Calculated properties

crystal	symmetry	case	theory	theoretical smallest direct gap [eV]
monoclinic BaCaGeS4	#11	ε_[100] = -2%, uniaxial	evGW0@PBEsol	4.319